We ran DFT (r2SCAN) on yttrium monoaluminate perovskite and found that its effective mass of electrons is 1.82 m_e.
We ran DFT (r2SCAN) on tetragonal Ni5MgAs in #123 and found that its volume is 12.3 Å³ per atom.